According to rSCAN, RbKCa2P2 (space group P4mm) has a ΔEf of -0.9 eV atom⁻¹.

According to HSE06, orthorhombic Ag2AsS3 (space group Imm2) (-4.5% biaxial strain in the (100) plane, other dimensions held) (remark: doubtful: it relaxed to a cell whose proportions differ from the given one's by over 8%; without LO-TO splitting) has a highest optical phonon frequency at Γ of 415 cm-1.

At the PET-MAD-S 1.6 (machine-learned potential) level, Na5H4F (space group R-3m) shows a C44 of 22.78 GPa, a ν (Hill average) of 0.138, a speed of sound (longitudinal, polycrystalline) of 5.667 km s⁻¹, a shear sound speed (polycrystalline) of 3.674 km s⁻¹ and a Debye temperature from elastic wave velocities of 507.4 K.

According to r2SCAN, monoclinic MgZn2PBr3 (space group Pm) (on the lattice of CdZn2PBr3) has a ⟨dNN⟩ of 2.424 Å and a mean distance d_avg of the 4 nearest atoms from the Mg site of 2.549 Å.

According to PET-MAD-S 1.6 (machine-learned potential), rhombohedral Cd7Se5Te2 (space group R-3m) (remark: without LO-TO splitting) has a highest optical phonon frequency at Γ of 160 cm-1.

At the PET-OMAD-S (machine-learned potential) level, tetragonal Hf2AuCu (space group P4/mmm) shows a bulk elastic modulus of 128 GPa.

According to LDA, tetragonal CdSnO2 (space group I-42d) (on the lattice of CdZnO2) has a D(E) averaged from about 0.2 eV below to about 0.2 eV above EF of 0.269 states/eV per atom.

According to DD-RSH-CAM, rhombohedral Na2LaTlI6 (space group R3) has a theoretical band gap Eg of 4.8 eV.